DFT results

ordered MgZnSn₀.₅Ge₀.₅O₄ (space group No. 12) by SevenNet-l3i5 (machine-learned potential) → average volume per atom 11.4 Å³/atom
Ga3PAs2 (space group Pmm2) by GFN1-xTB (tight binding) → average volume per atom 23.5 Å³/atom